Calculations on a H-on-O substitution (HO) in GaInO₄Zn (R3m, rhombohedral) (ordered cell, site: O (nearest neighbors 1 Ga, 3 Zn), charge state: +1, defect conc.: 1e20 cm^-3, carrier scattering excluded, directional avg.) with PBEsol (partly with r²SCAN force constants) + T-matrix and Boltzmann transport (remark: the same calculation in r2SCAN missed its lab check on dopants that give free carriers; the real, disordered material conducts heat much less well) yield a lattice thermal conductivity at 300 K (with only the defect's mass change) of 23.1 W/(m K).